Calculated properties

Calculations on a pair made of a P dopant on a C site and a P dopant on a Si site in 4H-carborundum with HSE yield an E(0/2+) - E_VBM of 2.46 eV and an E_CBM - E(0/2+) of 0.68 eV.

With HSE, we obtain for Cl on O's site in NaI3O8 (P-4) (site 4h at 0.27 0.43 0.79) an E(1-/1+) - E_VBM of 2.69 eV and an E_CBM - E(1-/1+) of 1.96 eV.

With HSE, we obtain for interstitial H in KHfS2F (P21/m) an E(1-/1+) - E_VBM of 2.48 eV and an E_CBM - E(1-/1+) of 0.27 eV.

Calculations on a C self-interstitial in Al3BC3 (No. 185) with HSE yield an E(1+/2+) - E_VBM of 0.49 eV, an E_CBM - E(1+/2+) of 2.08 eV, an E(2-/1+) - E_VBM of 1.12 eV and an E_CBM - E(2-/1+) of 1.45 eV.

With PBE0, we obtain for a B dopant on a Si site in beta-trisilicon tetranitride an E(1-/0) - E_VBM of 1.18 eV.

With DD-RSH-CAM, we obtain for a Li dopant on a Ca site in Ca3InP3 (No. 62) (site 4c at 0.27 0.25 0.29) (remark: further charges may be stable) an E(1-/0) - E_VBM of 0.12 eV and an E_CBM - E(1-/0) of 1.70 eV.

With DD-RSH-CAM, we obtain for Sb on Ge's site in Ag2GeS3 (Cmc21) an E(0/1+) - E_VBM of 0.99 eV, an E_CBM - E(0/1+) of 1.07 eV, an E(1-/0) - E_VBM of 1.29 eV and an E_CBM - E(1-/0) of 0.77 eV.

With HSE, we obtain for a Cl dopant on an O site in GeO5Pb3 (No. 4) (site 2a at 0.12 0.69 0.89) an E(0/1+) - E_VBM of 3.27 eV and an E_CBM - E(0/1+) of 0.03 eV.

With HSE, we obtain for a pair made of a Li dopant on a Ga site and a Mn dopant on a Ga site in GaN (gallium mononitride) an E(3-/2-) - E_VBM of 2.92 eV and an E_CBM - E(3-/2-) of 0.28 eV.

Calculations on a pair made of a Hf dopant on an In site and an In vacancy defect in bixbyite diindium trioxide (No. 206) with HSE (remark: Hf_In–v_In(+2) can rearrange into a lower defect; the host may rearrange around Hf_In–v_In(+2); the host may rearrange around Hf_In–v_In(+1)) yield an E(1+/2+) - E_VBM of 0.49 eV and an E_CBM - E(1+/2+) of 2.11 eV.

With r²SCAN with HSE06 band edges, we obtain for Ba vacancy in BaZnF4 (Cmc21) (remark: further charges may be stable) an E(2-/1-) - E_VBM of 2.23 eV and an E_CBM - E(2-/1-) of 4.90 eV.

Calculations on a Nb dopant on a Th site in CuSe3ThTl (No. 63) with HSE yield an E(0/1+) - E_VBM of 0.82 eV, an E_CBM - E(0/1+) of 1.43 eV, an E(1-/0) - E_VBM of 1.21 eV, an E_CBM - E(1-/0) of 1.05 eV, an E(2-/1-) - E_VBM of 1.93 eV and an E_CBM - E(2-/1-) of 0.32 eV.

With r²SCAN with HSE06 band edges, we obtain for a Si vacancy defect in FO17Pr5Se3Si2 (No. 2) (site 2i at 0.12 0.72 0.38) (remark: 4f levels left out) an E(2+/3+) - E_VBM of 1.40 eV, an E_CBM - E(2+/3+) of 4.18 eV, an E(0/2+) - E_VBM of 1.98 eV, an E_CBM - E(0/2+) of 3.60 eV, an E(2-/0) - E_VBM of 2.24 eV and an E_CBM - E(2-/0) of 3.34 eV.

With r²SCAN with HSE06 band edges, we obtain for a Si dopant on a Ga site in Ag2AlGaS4 (No. 82) (remark: further charges may be stable) an E(1-/1+) - E_VBM of 2.62 eV and an E_CBM - E(1-/1+) of 0.09 eV.

With DD-RSH-CAM, we obtain for a Ba vacancy defect in Ba2BiInS5 (No. 36) (site 4a at 0 0.13 0.37) (remark: further charges may be stable) an E(2+/4+) - E_VBM of 0.00 eV, an E_CBM - E(2+/4+) of 2.60 eV, an E(2-/2+) - E_VBM of 1.01 eV and an E_CBM - E(2-/2+) of 1.59 eV.

Calculations on an O vacancy defect in monoclinic yttrium sesquioxide (No. 12) (site 4i at 0.03 0 0.66) with r²SCAN with HSE06 band edges (remark: further charges may be stable) yield an E(1+/2+) - E_VBM of 3.69 eV, an E_CBM - E(1+/2+) of 1.91 eV, an E(0/1+) - E_VBM of 4.37 eV, an E_CBM - E(0/1+) of 1.24 eV, an E(1-/0) - E_VBM of 5.12 eV and an E_CBM - E(1-/0) of 0.49 eV.

With HSE, we obtain for a Mg dopant on a Tb site in BO9Tb3W (No. 173) (remark: 4f levels left out) an E(1-/1+) - E_VBM of 1.25 eV and an E_CBM - E(1-/1+) of 3.62 eV.

Calculations on O on F's site in PtOF2 (Pca21) (site 4a at 0.16 0.73 0.17) with HSE yield an E(1-/0) - E_VBM of 1.82 eV and an E_CBM - E(1-/0) of 0.59 eV.

Calculations on an O vacancy defect in AgK5O2S (No. 123) with HSE (remark: further charges may be stable) yield an E(0/1+) - E_VBM of 1.34 eV and an E_CBM - E(0/1+) of 1.59 eV.

With r²SCAN with HSE06 band edges, we obtain for an Y vacancy defect in orthorhombic O5TiY2 (No. 62) (site 4c at 0.14 0.25 0.56) an E(3-/2-) - E_VBM of 1.98 eV and an E_CBM - E(3-/2-) of 3.21 eV.

Calculations on a Fe dopant on a Ga site in Al3GaN4 (No. 215) with r²SCAN with HSE06 band edges yield an E(1+/2+) - E_VBM of 0.38 eV, an E_CBM - E(1+/2+) of 4.25 eV, an E(0/1+) - E_VBM of 0.93 eV, an E_CBM - E(0/1+) of 3.70 eV, an E(1-/0) - E_VBM of 3.73 eV and an E_CBM - E(1-/0) of 0.90 eV.

Calculations on a pair made of substitutional Zn and an interstitial Li atom in Si (elemental silicon) with HSE yield an E(1-/0) - E_VBM of 0.24 eV and an E_CBM - E(1-/0) of 0.90 eV.

With HSE, we obtain for C on N's site in Ca3N2 (R-3c) an E(1-/0) - E_VBM of 1.45 eV and an E_CBM - E(1-/0) of 0.26 eV.

With r²SCAN with HSE06 band edges, we obtain for As on the Se site in As4CdGa4Se (No. 160) an E(1-/0) - E_VBM of 0.04 eV and an E_CBM - E(1-/0) of 1.07 eV.

With HSE, we obtain for an O vacancy defect in ZrO2 (zirconium(IV) oxide) (No. 29) (site 4a at 0.13 0.43 0.36) (remark: further charges may be stable) an E(1+/2+) - E_VBM of 3.71 eV, an E_CBM - E(1+/2+) of 1.80 eV, an E(0/1+) - E_VBM of 4.11 eV, an E_CBM - E(0/1+) of 1.39 eV, an E(2-/0) - E_VBM of 5.00 eV and an E_CBM - E(2-/0) of 0.50 eV.

Calculations on an interstitial H atom in BaIn2La2O7 (No. 136) with HSE yield an E(1-/1+) - E_VBM of 2.90 eV and an E_CBM - E(1-/1+) of 1.18 eV.

Calculations on a Ni vacancy defect in Cs2Ni3S4 (No. 194) with r²SCAN+rVV10 with HSE06 band edges (remark: further charges may be stable) yield an E(0/2+) - E_VBM of 0.48 eV, an E_CBM - E(0/2+) of 1.90 eV, an E(2-/1-) - E_VBM of 1.97 eV and an E_CBM - E(2-/1-) of 0.41 eV.

Calculations on a S dopant on a F site in Ba2F10Mg3 (No. 12) (site 4i at 0.37 0 0.26) with r²SCAN with HSE06 band edges (remark: further charges may be stable) yield an E(1-/0) - E_VBM of 4.64 eV and an E_CBM - E(1-/0) of 4.84 eV.

Calculations on P vacancy in Mg2Si2AsP3 (C2) (site 4c at 0.25 0.26 0.71) with DD-RSH-CAM yield an E(2+/3+) - E_VBM of 0.40 eV, an E_CBM - E(2+/3+) of 1.70 eV, an E(1+/2+) - E_VBM of 0.40 eV, an E_CBM - E(1+/2+) of 1.69 eV, an E(0/1+) - E_VBM of 1.14 eV and an E_CBM - E(0/1+) of 0.95 eV.

Calculations on In on Cd's site in CdZn3S4 (P-43m) with HSE (remark: further charges may be stable) yield an E(0/1+) - E_VBM of 2.91 eV and an E_CBM - E(0/1+) of 0.03 eV.

With HSE, we obtain for a Ga self-interstitial in chalcopyrite-ordered As2GaIn (remark: further charges may be stable) an E(0/1+) - E_VBM of 0.86 eV and an E_CBM - E(0/1+) of 0.00 eV.

With r²SCAN with HSE06 band edges, we obtain for Zn on Pt's site in Sr3ZnPtO6 (R-3c) (remark: further charges may be stable) an E(2-/1-) - E_VBM of 1.32 eV and an E_CBM - E(2-/1-) of 3.07 eV.